Computed values

According to transition-state theory on r2SCAN+rVV10, the reaction HfCl4 → HfCl3* + Cl* at a full inhibitor layer of aniline (bound by aniline + OH* → C6H6N* + H2O; 3.6 per nm²) on wurtzite CoO(0001) with 5.7 bridging OH per nm² (a model of cobalt's native oxide) (1.40 nm² cell, gas at 10 Pa) (remark: not checked against measurements; from a constrained structure, not a true saddle; other bonds change too; the constraint may raise the top; with estimated vibrations) has a log10 of the back-reaction rate constant in s⁻¹ at 250 °C of 3.3.